First-principles data

## unsupported (101) nanosheet comprising 4 cationic layers of t-Hf0.5Zr0.5O2 (P42/nmc), indices in the a, b, c = 3.6, 3.6, 5.2 Å setting, Hf/Zr alternating plane by plane, adsorbate-free
HSE06 on r2SCAN+rVV10 geometries results
remark: not checked against measurements; the k-mesh can miss a band edge
IP (surface with the higher vacuum level): 7.83 eV
ionisation energy on the lower-vacuum-level side: 7.82 eV
electron affinity of the surface with the higher vacuum level: 2.30 eV
electron affinity (EA) on the lower-vacuum-level side: 2.30 eV
calculated electronic band gap (counting any surface states): 5.53 eV

## a free-standing (110) film of 8 cation layers cut from monoclinic (P21/c) HfO2, with 1 HF taken up on each face per 38 Å² cell
r2SCAN+rVV10 results
remark: not checked against measurements; sensitive to the arrangement of H; the k-mesh can miss a band edge
mean ionization potential (IP) of the top and bottom surfaces: 7.69 eV
χ (mean of both faces): 3.05 eV
calculated electronic band gap (counting any surface states): 4.64 eV

## unsupported 4-cation-layer ZrO2 (001) slab cleaved from the monoclinic P21/c phase, 2 O replaced by 2 F apiece on each surface per 27 Å² cell
r2SCAN+rVV10 results
remark: the same calculation in HSE06 missed its lab check; the k-mesh can miss a band edge
IE from the bulk valence band edge (two-face mean): 9.34 eV